With hybrid DFT (HSE06), we obtain for a Mn-on-Si substitution in 4H-silicon carbide (4H polytype, charge +1, spin 1, on the hexagonal site of Si, about C3v symmetry, nucleus: C with 4 Si at 1.88 to 1.90 Å, 4.73 Å from the atom with the most spin, mean of 3 alike) (remark: may be spin-contaminated) a smallest-magnitude principal value of the ¹³C hyperfine tensor of -0.35 MHz, an intermediate-magnitude principal value of the ¹³C hyperfine tensor of -0.39 MHz, a ¹³C hyperfine tensor eigenvalue with the largest absolute value of -1.56 MHz and a part of the ¹³C hyperfine constant a_iso due to core-electron spin polarization of 0.70 MHz.
Calculations on the divacancy (V_C–V_C) in C (carbon) (Fd-3m) (charge 0, spin 1, about C2 symmetry, nucleus: C with 4 C at 1.54 to 1.55 Å, 4.44 Å from the atom with the most spin, mean of 2 alike) with hybrid DFT (HSE06) (remark: the ground state is unsure; may be spin-contaminated) yield a smallest-magnitude principal value of the ¹³C hyperfine tensor of 11.4 MHz, an intermediate-magnitude principal value of the ¹³C hyperfine tensor of 11.6 MHz, a ¹³C hyperfine tensor eigenvalue with the largest absolute value of 17.5 MHz and a part of the ¹³C hyperfine constant a_iso due to core-electron spin polarization of -1.90 MHz.